According to AM05, Mo1 Ni5 [Cmmm, orthorhombic] has a calculated E_gap of 0.00 eV.
At the r²SCAN+D3(BJ) level, Ba1 H1 Mg1 P1 [P6_3mc, hexagonal] (-3% (0001) biaxial strain, out-of-plane dimension fixed) shows a strain-induced change in total energy of 17.61 meV per atom and a mean in-plane stress σ∥ (positive = tensile) of -4.290 GPa.
According to DFT-HSE06, Al5 As5 In1 P1 [Pmm2, orthorhombic] has a calculated E_gap of 1.98 eV.
At the DFT-r2SCAN level, Ba1 Bi2 Hf1 [R-3m, rhombohedral] ((0001) plane strained biaxially by +1%) shows an a-axis length of 4.501 Å, a lattice parameter c of 23.68 Å, a ρ of 8.797 g cm⁻³, an average nearest-neighbor distance of 3.161 Å, a shortest Ba–neighbor distance in the first coordination shell of 3.511 Å and a longest Ba–X distance (X = first-shell neighbor) of 3.511 Å.
According to MACE-MPA-0 (machine-learned potential), Ag1 La1 Se3 Sr1 [Cmcm, orthorhombic] has a lowest optical phonon frequency at Γ (imaginary shown as negative) of 40.16 cm^-1.
At the DFT (LDA) level, Al2 Nb1 O8 Ta1 [Imm2, orthorhombic] (remark: doubtful: it includes the strain energy of another functional's geometry) shows an E_mix (ref. AlNbO4 and AlTaO4, both I41md) of 0.169 meV per atom.
At the PET-OMat-S (machine-learned potential) level, Al1 Co1 Ru1 Zr1 [F-43m, cubic] shows a shear modulus (VRH average) of 87.13 GPa, an E_VRH of 224.7 GPa, an elastic stiffness constant C11 of 301.3 GPa, an elastic stiffness constant C12 of 116.2 GPa, an elastic stiffness constant C44 of 83.70 GPa and a Poisson's ratio νH in the Hill approximation of 0.289.
As measured, unstrained SiO2 (quartz, P3121) has a band gap of 9.0 eV (approximate). At the DFT-HSE06 level, SiO2 [P6322] (+3.38% shear strain between [11-20] and [1-100]) shows a calculated E_gap of 7.27 eV.
At the DFT (LDA) level, Bi2 Na2 O2 S1 Se1 [P4mm, tetragonal] (uniaxial strain ∥ [001]: -0.75%) shows a strain-induced change in total energy of 0.231 meV per atom and a uniaxial stress (tension positive) of -0.518 GPa.
According to PBEsol+D3, Ba4 Se3 Te1 [I4/mmm, tetragonal] has a cell volume per atom of 36.3 Å^3/atom.
At the DFT-HSE06 level, NaMgAuF6 [P312] (remark: doubtful: the cells may be in different spin or electronic states, so their differences needn't come from the stated change) shows a calculated E_gap of 0.00 eV.
According to DFT-r2SCAN, O1 P1 Sc1 Zn1 [R-3m, rhombohedral] (remark: doubtful) has a static εr of 24.1.
According to PBEsol+DMFT, Sc2Co4BCSi2 [Amm2] has a largest local d moment surviving at long times in the paramagnet of 0.092 μ_B, a max. d-shell μ_inst of 1.395 μ_B and a QP mass enhancement of 1.196.
At the r²SCAN+D3(BJ) level, Mo1 Nb1 Si4 [C2/m, monoclinic] (external pressure of 3 GPa) shows a cell volume per atom of 13.6 Å^3/atom.
According to BEEF-vdW, Hf2Ti2O [P4/mmm] has a density of states N(E) averaged over approximately EF ± 0.2 eV of 0.848 states/eV per atom.
At the DFT-PBEsol level, In2BiSe [R-3m] shows an a-axis length of 4.173 Å, a lattice parameter c of 21.56 Å, a ρ of 7.931 g cm⁻³ and an average nearest-neighbor distance of 2.970 Å.
At the optB88-vdW level, Sc2 Y1 [I4/mmm, tetragonal] shows a formation energy from the elements of 0.06 eV atom⁻¹.
According to MS0, Mg2YCo2 [I4/mmm] has a total magnetic moment per atom of 0.57 μB per atom.
According to SevenNet-0 (machine-learned potential), C2 F1 Hf3 [P-3m1, trigonal] has a lowest optical phonon frequency at Γ (imaginary shown as negative) of 81.15 cm^-1.
According to DFT-PBEsol, As1 B1 In3 Sb3 [R3m, rhombohedral] has a density of states N(E) averaged over approximately EF ± 0.2 eV of 0.102 states/eV per atom.
At the DFT-PBEsol level, Al1 Cu1 Ni1 Zr1 [P-6m2, hexagonal] shows a shear sound speed (polycrystalline) of 3.205 km s⁻¹ and an elastic Debye temperature θD of 435.7 K.
According to DFT-r2SCAN, Cs1 Rb1 Sc2 Se4 [P-6m2, hexagonal] (at the lattice parameters of RbCsSc2S4) has a static εr of 11.7.
According to MACE-MPA-0 (machine-learned potential), Fe4Pt5 [I4/mmm] (remark: without LO-TO splitting) has a maximum zone-center phonon frequency (no LO-TO splitting) of 215 cm^-1.
At the DFT-r2SCAN level, Al2 As1 In2 N3 [Pm, monoclinic] shows a cell volume per atom of 15.3 Å^3/atom.
At the HISS level, Mo4 Ta1 W3 [Pmmm, orthorhombic] shows a density of states N(E) averaged over approximately EF ± 0.2 eV of 0.364 states/eV per atom.
According to vdW-DF2, Au1 Cu1 Ge1 Mn1 Se4 [I-4, tetragonal] has a density of states N(E) averaged over approximately EF ± 0.4 eV of 0.506 states/eV per atom, a spin polarization P close to the Fermi level of 30.52 % and a highest spin moment of any atom of 3.752 μ_B.
According to DFT-PBEsol, Cd2 Mg1 S4 Zn1 [Pmm2, orthorhombic] has a cell volume per atom of 22.7 Å^3/atom.
According to DFT-r2SCAN, Au1 La2 Si2 Zn1 [P-6m2, hexagonal] has a formation energy from the elements of -0.82 eV atom⁻¹.
At the SevenNet-l3i5+D3(BJ) (machine-learned potential) level, TaNb2N3 [Imm2] shows a formation energy from the elements of -1.10 eV atom⁻¹.
At the DFT-PBEsol level, In4S2Te3Se [P1] (-1% biaxial strain in the (010) plane) shows a lowest optical phonon frequency at Γ (imaginary shown as negative) of 30.55 cm^-1.
At the HSE12s level, Ag1 Au2 In2 Sn1 [P-4m2, tetragonal] ((001) plane strained biaxially by -2.25%) shows a calculated E_gap of 0.00 eV.
At the SG4 level, Li1 Te2 Y1 [P-3m1, trigonal] shows a me* of 0.40 m0.